Simulation summary

## NdScO3 (Pnma)
r2SCAN results
mean Bader basin volume (Nd): 16.3 Å³
mean Bader basin volume (Sc): 8.1 Å³
mean Bader basin volume (O): 13.5 Å³

## K<sub>3</sub>Sc<sub>3</sub>SnSe<sub>8</sub> (R-3m)
r²SCAN+rVV10 results
electrons per atom (filled shells, K 3p): 6.0
band centre from the valence band top (filled shells, K 3p): -13.51 eV
electrons per atom (filled shells, Sc 3d): 1.6
electrons per atom (filled shells, Sn 5s): 1.2
band centre from the valence band top (filled shells, Sn 5s): -7.40 eV
electrons per atom (filled shells, Sn 5p): 2.0

## BaCeNiSe<sub>4</sub> (P2<sub>1</sub>/m)
r²SCAN+rVV10 results
nearest neighbours (Ni–Se): 2.33 Å
nearest neighbours (Ce–Se): 2.93 Å
nearest neighbours (Ba–Se): 3.24 Å

## PbTi(PO<sub>4</sub>)<sub>2</sub> (C2/c)
r²SCAN shifted to the HSE06 gap results
onset of direct absorption at 1 per μm: 4.37 eV
calculated onset above band gap: 0.12 eV
onset of direct absorption at 10 per μm: 4.65 eV
direct absorption at 589 nm: 0.00 per μm
efficiency of an ideal solar cell 0.5 μm thick by direct absorption: 0.0 %

## trirubidium hydrogen diselenate (C2/c)
r2SCAN results
electron mass (along b): 0.57 m_e
electron mass (at 20° from c): 0.59 m_e
electron mass (at 5° from [101]): 0.60 m_e

## Ni<sub>6</sub>Rh<sub>2</sub>Pt (C2/m)
r2SCAN results
nearest neighbours (Ni–Ni): 2.45 Å
nearest neighbours (Ni–Rh): 2.47 Å
nearest neighbours (Ni–Pt): 2.57 Å

## ScMnCoGe<sub>2</sub> (I-4m2)
r2SCAN results
interband ε2 (3 eV): 12
interband ε2 (5 eV): 8.8

## NbPd4Au3 (I4/mmm)
r2SCAN results
formation energy: -0.3 eV/atom

## Nb<sub>8</sub>Sn<sub>2</sub>Ge (C2/m)
r2SCAN results
nearest neighbours (Nb–Nb): 2.70 Å
nearest neighbours (Nb–Ge): 2.74 Å
nearest neighbours (Nb–Sn): 2.86 Å

## Sn2Se3S (Pmn21)
r²SCAN+rVV10 results
electron mass (along a): 0.32 m_e
electron mass (along b): 0.33 m_e
electron mass (along c): 0.44 m_e

## KLiPaSe3 (Cmcm)
r²SCAN+rVV10 results
sizes of spin moments (with spin-orbit coupling, Pa): 0.90 μB

## Ba8Ag2AuN (P2/m)
r2SCAN results
volume: 45 Å³/atom

## Ru<sub>9</sub>Al<sub>3</sub>B<sub>8</sub> (P-62m)
r2SCAN results
bulk modulus: 286 GPa

## Sr2PdZn (R3m)
r²SCAN+rVV10 results
remark: metallic, and in good metals electrons carry most of the heat
electronic thermal conductivity by Wiedemann Franz at 300 K (r2SCAN): 54 W/(m K)
bulk over shear modulus: 2.59
longitudinal sound speed: 3.05 km/s
transverse sound speed: 1.54 km/s
mean sound speed: 1.72 km/s
Debye temperature: 161 K
minimum lattice thermal conductivity: 0.33 W/(m K)

## Zr<sub>4</sub>InBiN<sub>2</sub> (P-6m2)
r2SCAN results
electrons per atom (filled shells, Bi 6s): 1.7
band centre from the Fermi level (filled shells, Bi 6s): -11.97 eV
electrons per atom (filled shells, Bi 6p): 3.3
band centre from the Fermi level (filled shells, Bi 6p): -3.72 eV
electrons per atom (filled shells, N 2p): 4.0
band centre from the Fermi level (filled shells, N 2p): -5.48 eV

## Y6SbP2Te3 (C2/m)
r²SCAN+rVV10 results
mean Bader basin volume (Y): 16.4 Å³
mean Bader basin volume (Sb): 39.4 Å³
mean Bader basin volume (P): 32.3 Å³
mean Bader basin volume (Te): 40.3 Å³

## GeNb<sub>3</sub>(PO<sub>4</sub>)<sub>6</sub> (R3)
r2SCAN results
electron mass (in the ab plane): 3.8 m_e
electron mass (along c): 2.6 m_e

## Y<sub>2</sub>ZrAs<sub>3</sub> (I4/mmm)
r2SCAN results
states at the Fermi level: 0.28 per eV per atom

## Li<sub>3</sub>Pb (Fm-3m)
r2SCAN results
bulk modulus: 27 GPa

## Sr<sub>3</sub>Cu<sub>2</sub> (R-3)
r2SCAN results
shear modulus: 11.2 GPa
Young's modulus: 28.8 GPa
Poisson ratio: 0.28
density: 3.88 g/cm³
hydrostatic bulk modulus: 21.6 GPa
universal anisotropy index: 0.29

## Na<sub>4</sub>Ac<sub>3</sub>PuS<sub>8</sub> (R-3m)
r²SCAN+rVV10 results
electron mass (in the ab plane): 7.5 m_e

## CuInTiSe<sub>3</sub> (P2<sub>1</sub>/m)
r2SCAN results
colour CIELAB (L*): 71
colour CIELAB (a*): 0.00
colour CIELAB (b*): 4
colour CIELAB (C*): 4

## Hf<sub>6</sub>InN (R-3)
r2SCAN results
mean Bader charge (Hf): 0.56 e
mean Bader charge (In): -1.26 e
mean Bader charge (N): -2.08 e

## Sr<sub>6</sub>Sb<sub>2</sub>AsSe (P2<sub>1</sub>/c)
r²SCAN+rVV10 results
electrons per atom (filled shells, As 4p): 5.0
band centre from the Fermi level (filled shells, As 4p): -2.26 eV
electrons per atom (filled shells, Se 4p): 5.4
band centre from the Fermi level (filled shells, Se 4p): -4.08 eV